First-principles data

Q: What does DFT (LDA) give for polar orthorhombic (Pca21) ZrO2 with Sc on 6.25% of the cation sites and compensating vacancies on 1.56% of the O sites ((001) film at 0% biaxial strain, one quasi-random Zr30Sc2O63 cell, single domain, axis 1 the long one and 3 along the polarization as counted from fluorite) (remark: not checked against measurements)?
A: The elastic constant C11 is 387 GPa, the elastic constant C22 is 386 GPa, the elastic constant C33 is 379 GPa, the elastic constant C23 is 134 GPa, the elastic constant C13 is 129 GPa and the elastic constant C12 is 163 GPa.

Q: What does r2SCAN+rVV10 give for polar Pca2₁ ZrO2 containing Mg on 3.12% of cation sites together with compensating O-site vacancies on 1.56% of O sites ((111) film at -3% biaxial strain, one quasi-random Zr31MgO63 cell, single domain, axis 1 the long one and 3 along the polarization as counted from fluorite) (remark: not checked against measurements)?
A: The elastic constant C11 is 421 GPa, the elastic constant C22 is 394 GPa, the elastic constant C33 is 364 GPa, the elastic constant C23 is 131 GPa, the elastic constant C13 is 138 GPa and the elastic constant C12 is 181 GPa.

Q: What does r2SCAN+rVV10 give for wurtzite AlN with Li on 4.17% of the cation sites and Ta on 4.17% of the cation sites (stress-free, one quasi-random Al44Li2Ta2N48 cell, single domain) (remark: not checked against measurements)?
A: The elastic constant C11 is 373 GPa, the elastic constant C12 is 137 GPa, the elastic constant C13 is 110 GPa, the elastic constant C33 is 328 GPa and the elastic constant C44 is 113 GPa.

Q: What does DFT (LDA) give for polar orthorhombic (Pca21) HfO2 with 25% Zr on the cation sites, the dopants filling adjacent cation planes in turn, normal to the a axis (stress-free, Hf24Zr8O64 cell, single domain, axis 1 the long one and 3 along the polarization as counted from fluorite) (remark: not checked against measurements)?
A: The elastic constant C11 is 426 GPa, the elastic constant C22 is 413 GPa, the elastic constant C33 is 395 GPa, the elastic constant C23 is 139 GPa, the elastic constant C13 is 134 GPa and the elastic constant C12 is 172 GPa.